Simulation summary

* RbLiCl2 [Cmcm], metal: Li, start: crystal: r2SCAN lower limit of the electrochemical stability window vs. Li 0.00 V, first-step Li uptake capacity 0 mAh/g, oxidative stability limit versus lithium 3.96 V, Li capacity of the first oxidation step 109 mAh/g, width of the electrochemical stability window vs. Li 3.96 V